Calculated properties

| Crystal | Case | Theory | Remark | d33,eff of a clamped film along the film normal [pm/V] |
|---|---|---|---|---|
| wurtzite GaN with Ca on 8.33% of the cation sites and Ti on 8.33% of the cation sites | (0001) film at +2% biaxial strain, one quasi-random Ga40Ca4Ti4N48 cell, single domain | LDA | the same calculation in r2SCAN+rVV10 missed its lab check | 5.57 |
| wurtzite AlN alloyed with Mg and Ti at 16.7% and 16.7% of the cation sites, respectively | (0001) film, equibiaxial strain -1%, one SQS realization (Al32Mg8Ti8N48), single polarization domain | r2SCAN | the same calculation in r2SCAN+rVV10 missed its lab check | 5.29 |